{"compound": "Sr2InSi2 (strontium indium silicide)", "space_group": "No. 65", "method": "r2SCAN", "Re(ε) at 633 nm": -1.9, "ε″(633 nm)": 14}